When the band of the O-H stretch of weakly hydrogen-bonded OH bonded to Si (the lower in wavenumber of 2 such; one mode per cell) at the reacting site before the step O-HfI3* + H2S → O-HfI2(SH)* + HI (earlier: HfI4 binds at O-H and loses I as HI) on hydroxylated α-cristobalite SiO<sub>2</sub>(101) (single silanols, 4.9 OH/nm²) (supercell cross-section 1.6 nm²) is calculated with rev-vdW-DF2 (remark: such values missed their lab check in r2SCAN+rVV10), the wave number (harmonic) is 3459 cm⁻¹.